DFT results

At the HSE06 level, tetragonal Ta2Pb [I4/mmm, #139] (under biaxial strain of -1.2% in the (110) plane) shows an electronic DOS in a window of about ±0.2 eV centered on the Fermi energy of 0.284 states/eV per atom, a ⟨v_F⟩ of 6.224 10⁵ m/s, a strain energy per atom of 6.050 meV per atom and a ⟨σ_∥⟩ (tension positive) of -4.272 GPa.

According to TPSS, trigonal strontium disilicide [P-3m1, #164] has an electronic DOS in a window of about ±0.2 eV centered on the Fermi energy of 0.193 states/eV per atom and a ⟨v_F⟩ of 6.483 10⁵ m/s.

According to r²SCAN, MoRh2Zn [I4/mmm] has an electronic DOS in a window of about ±0.2 eV centered on the Fermi energy of 0.608 states/eV per atom, a ⟨v_F⟩ of 3.375 10⁵ m/s, an isotropically averaged Drude plasma energy of 3.989 eV, a basal-plane Drude plasma energy ħω_p of 3.967 eV, a Drude ħω_p (c-axis component) of 4.033 eV and a directionally averaged resistivity–mean free path product of 13.55 10⁻¹⁶ Ω m².

At the HSE06 level, trigonal TiMo2CN2 [P3m1, #156] (remark: doubtful: the cells may be in different spin or electronic states, so their differences needn't come from the stated change) shows an electronic DOS in a window of about ±0.2 eV centered on the Fermi energy of 0.169 states/eV per atom.

At the LDA level, trigonal Ga2Al2N3P [P3m1, #156] (fixed In2Al2N3P cell) shows an electronic DOS in a window of about ±0.2 eV centered on the Fermi energy of 0.111 states/eV per atom.

According to LDA, tetragonal InGaAsSb [P4mm, #99] (under biaxial strain of -0.75% in the (001) plane) has an electronic DOS in a window of about ±0.2 eV centered on the Fermi energy of 0.370 states/eV per atom, a ⟨v_F⟩ of 8.071 10⁵ m/s, a strain energy per atom of 0.969 meV per atom and a ⟨σ_∥⟩ (tension positive) of -0.785 GPa.

According to r²SCAN, orthorhombic ZnNiCu [Imma, #74] has an electronic DOS in a window of about ±0.2 eV centered on the Fermi energy of 0.526 states/eV per atom, an isotropically averaged Drude plasma energy of 5.798 eV and a directionally averaged resistivity–mean free path product of 8.227 10⁻¹⁶ Ω m².

At the LDA (VWN) level, tetragonal WFe3Si2 [P4/mmm, #123] (uniaxial strain ε = +0.75% along [100]) shows an electronic DOS in a window of about ±0.2 eV centered on the Fermi energy of 0.534 states/eV per atom.

At the N12 level, tetragonal La2AsTe [P4/mmm, #123] (fixed La2AsSe cell) shows an electronic DOS in a window of about ±0.2 eV centered on the Fermi energy of 0.438 states/eV per atom and a ⟨v_F⟩ of 5.863 10⁵ m/s.

According to HISS, TaNbAl6 [P4/mmm] has an electronic DOS in a window of about ±0.2 eV centered on the Fermi energy of 0.484 states/eV per atom.

According to TM, CoAuBi3 [P21/m] (+2% biaxial strain in the (001) plane, other dimensions held) has an electronic DOS in a window of about ±0.2 eV centered on the Fermi energy of 0.623 states/eV per atom.

At the MS2 level, rock-salt indium monotelluride (uniaxial strain ε = -3% along [111]) shows an electronic DOS in a window of about ±0.2 eV centered on the Fermi energy of 0.449 states/eV per atom, a ⟨v_F⟩ of 10.19 10⁵ m/s, a strain energy per atom of 2.918 meV per atom and a uniaxial stress (tension positive) of -0.945 GPa.